First-principles data

Compound	System	Functional	Remark	¹H isotropic hyperfine coupling constant [MHz]	Smallest-magnitude eigenvalue of the ¹H hyperfine matrix [MHz]	¹H hyperfine coupling tensor principal component (intermediate in magnitude) [MHz]	Largest-magnitude eigenvalue of the ¹H hyperfine matrix [MHz]
amorphous InGaZnO4 (cooled at 270 K/ps)	H atom (neighbours Zn at 1.79 Å (which has 4 O), Zn at 1.97 Å (4 O), In at 2.30 Å (5 O); nearest O at 2.30 and 2.36 Å) at interstitial H (charge 0; as H on metal; nearest metals Zn at 1.8 Å, Zn at 2.0 Å, In at 2.3 Å, Ga at 2.7 Å and Ga at 3.1 Å)	LAK on r2SCAN geometries	a learned potential made the glass; this form is never the stable one in HSE06	725	723	725	727